Y6TaNbO14 (C2/m)
functional: GGA-PBE
remark: doubtful: the cell and its end members may not have kept one structure
energy of mixing ΔE_mix (reference states: Y3TaO7 and Y3NbO7, both in space group Cmcm): 0.068 meV per atom